{"formula": "Pd2Zn5", "sg": "Ibam", "xc": "r2SCAN", "ΔEf [eV/atom]": -0.34}
{"formula": "ThBi₂₄Pb₃Te₁₂Se₁₂S₄", "sg": "Cm", "case": "(001) surface", "xc": "r2SCAN", "remark": "on the S side of (001), O next to Th, H to S", "r²SCAN barrier height Eb for dissociative chemisorption of gaseous H₂O [eV]": 0.08, "ΔE‡_diss(H₂O*, r²SCAN) [eV]": 0.75, "ETS(H₂O dissociation, r²SCAN) [eV]": 0.08, "r2SCAN final-state (FS) energy of H₂O split into neighbouring adsorbates [eV]": -0.14}